Simulation summary

The reaction Ru(dmbd)(CO)3 → Ru(dmbd)(CO)2* + CO (neutral ligand's displacement; dmbd = 2,3-dimethylbutadiene) on OH-terminated α-Al2O3(0001) with a bridging-OH coverage of 15.3 per nm² (1.37 nm² surface cell) was studied in r2SCAN+rVV10, where its TS distance between the Ru and O atoms that become bonded equals 3.78 Å, its TS bond length of the Ru–C bond that is cleaved equals 3.27 Å and its lower-bound estimate of the transition structure's imaginary frequency equals 68 1/cm.
Within r2SCAN+rVV10, the reaction Ru(chd)(CO)3 → Ru(chd)(CO)2* + CO (Ru(chd)(CO)3 = tricarbonyl(1,3-cyclohexadiene)ruthenium) on Cu2O(100) with 5.6 bridging OH per nm² (a model of copper's native oxide) (1.43 nm² cell) is found to have a Ru–O separation at the saddle point for the bond that forms of 2.84 Å, a dTS(Ru–C) of the bond cleaved in the reaction of 3.03 Å, a lower bound on the imaginary frequency along the reaction coordinate at the transition state of 48 1/cm and a zero-point vibrational energy (ZPVE) correction to the transition-state energy vs separated reactants of -0.02 eV.
The reaction RuCpEt(CO)2 → Ru(C5H5)Et(CO)* + CO (RuCpEt(CO)2 = dicarbonyl(cyclopentadienyl)(ethyl)ruthenium) on a-WO3 surface (4.1 OH nm⁻²) representing the native oxide of tungsten (1.46 nm² supercell) was studied in r2SCAN+rVV10 (remark: may be too low, as electrons probably enter the slab's coarsely sampled conduction band; one patch of a glass that a learned potential made), where its Ru–O separation at the saddle point for the bond that forms equals 2.25 Å, its dTS(Ru–C) of the bond cleaved in the reaction equals 2.27 Å and its lower bound on the imaginary frequency along the reaction coordinate at the transition state equals 99 1/cm.